Computed values

Task: estimate the r2SCAN result for amorphous Si2N2O with one added Au atom (defect charge +1, energetically preferred site of each cell, arithmetic mean over cells) (remark: a learned potential made the glass).
Answer: Bader charge on the Au atom 0.32 e and total spin magnetic moment 0.0 μB

Q: What does r2SCAN give for Au migration by the vacancy mechanism in MoP (P-6m2) (on Mo's site, paired with a vacancy of Mo) (remark: a structure wasn't relaxed in its final electronic state)?
A: The QTAIM charge of Au in the ground-state configuration is -0.14 e, the Au magnetic moment in the lowest-energy configuration is 0 μB, the relaxation volume in the lowest-energy state is 5.2 Å³, the closest Au-P contact in the lowest-energy structure is 2.34 Å and the closest Au-Mo contact in the lowest-energy structure is 2.89 Å.